Calculated properties

When TaAuCu2Te4 in P-42m (temperature: 900, bands: hse06, carriers: electrons, doping: 19) is calculated with strained cells' stresses (r2SCAN+rVV10), the AMSET input longitudinal modulus is 67 GPa. When L-SbOF in Pnma (gap: HSE06, wavelength: 193, period: 100, width: 30, height: 150) is calculated with r2SCAN with the gap of HSE06, with independent particles, the n_film(193 nm) is 2.11 and the film extinction coefficient at 193 nm is 1.16. When Nd2La2O5 in C2/m is calculated with r2SCAN meta-GGA (remark: 4f levels left out), the theoretical Eg is 0.0 eV. When NbCu2TlS4 in Ama2 is calculated with HSE06 hybrid DFT, the net magnetic moment μ is 0.0 μB per atom.